* Si<sub>3</sub>Zr (Cmcm, no. 63), partner: Al(001): r²SCAN+rVV10 work of adhesion to Al(001) (r2SCAN+rVV10) 2.39 J/m², ratio of work of adhesion to work of cohesion for the interface with Al(001) (DFT, r2SCAN+rVV10) 0.98, interfacial energy γ with the aluminum (001) surface calculated using r2SCAN+rVV10 0.64 J/m²
* BrH<sub>4</sub>La<sub>2</sub> (R-3m, no. 166), partner: Al(001): r²SCAN+rVV10 work of adhesion to Al(001) (r2SCAN+rVV10) 1.47 J/m², ratio of work of adhesion to work of cohesion for the interface with Al(001) (DFT, r2SCAN+rVV10) 0.60